First-principles data

We ran PBEsol on HSE06 geometries on a Mn substitutional on Ga (Mn$_{\mathrm{Ga}}$) in gallium nitride (GaN) (charge +1, spin 3/2, about Cs symmetry, nucleus: Ga with 4 N at 1.93 to 2.00 Å, 3.16 Å from the atom with the most spin, mean of 2 alike) and found that its quadrupole coupling eQVzz/h of ⁶⁹Ga is 15.8 MHz and its net spin on the atom (in its Voronoi cell) is 0.007 electrons.
When a C substitutional on O next to a Mg substitutional on Ga (C$_{\mathrm{O}}$–Mg$_{\mathrm{Ga}}$) in beta-gallium oxide (charge +2, spin 1/2, on the O site with 3 Ga at a mean 1.91 Å and the Ga site with 6 O at a mean 2.00 Å, about C1 symmetry, nucleus: Ga with 4 O at 1.79 to 1.95 Å, 2.59 Å from the atom with the most spin) is calculated with r2SCAN on HSE06 geometries, the quadrupole coupling eQVzz/h of ⁶⁹Ga is 38.0 MHz and the net spin on the atom (in its Voronoi cell) is 0.018 electrons.